Crystal & Space group & System & Method & Remark & Result \\
\hline
monoclinic cobalt diantimonide & P2$_1$/c, monoclinic & (100) face & RPBE & - & adsorption energy of H by RPBE -0.01 eV; adsorption energy of S by RPBE -0.203 eV; adsorption energy of H less that of S by RPBE 0.19 eV \\
defect chalcopyrite zinc indium selenide & - & (110) face & r²SCAN & may be polar & surface energy 0.55 J/m2 \\
Ba$_3$YO$_4$ & C2/m, monoclinic & - & r²SCAN & - & formation energy -2.88 eV/atom \\
Ba6PtTi5O18 & P3m1 & - & HSEsol & - & net magnetic moment 0.00 μB/atom \\
Co$_4$Ir & I4/m, tetragonal & - & r²SCAN & - & largest atomic moment 2.04 μB; magnetisation 1.71 T; size of the spin polarisation at Fermi level 59 %; lead of parallel spins over the best other order 187 meV per magnetic atom \\
Hf$_3$Co$_8$Cu & Cmcm, orthorhombic & - & r²SCAN & - & spin polarisation of the current, negative for the minority spin 51 %; lowest plasma frequency of any direction 2.15 eV; highest plasma frequency of any direction 2.80 eV; resistivity times mean free path 21.1 10⁻¹⁶ Ω m²; resistivity times mean free path, along the best axis 15.1 10⁻¹⁶ Ω m²; resistivity times mean free path, along the worst axis 29.6 10⁻¹⁶ Ω m² \\
Mo2Te3Se & P3m1 & (11-20) surface & the study of adsorption in HSE06 (starting from r2SCAN+rVV10's structures) & - & adsorption energy of H by HSE06 -0.34 eV \\
Ba$_7$MnAl$_{16}$O$_{32}$ & P1, triclinic & - & r²SCAN & the magnetic order is undecided & largest atomic moment 4.09 μB; magnetisation 0.07 T; lead of parallel spins over the best other order 0.0 meV per magnetic atom \\